First-principles data

compound, method, result
Fm-3m NiSi2(111) on Pbam Ru5Si3(010), r2SCAN+rVV10, ideal work of separation (W_sep) 3.64 J m-2; shortest interatomic distance across the interface 2.33 Å; work function difference (film minus the substrate) -0.152 eV
"hexagonal YCuO2 (11-22)/cubic BaSnO3 (110) interface, lattice match 3", r2SCAN+rVV10, ideal work of separation (W_sep) 1.74 J m-2; shortest interatomic distance across the interface 2.04 Å; interfacial dipole energy 0.0309 eV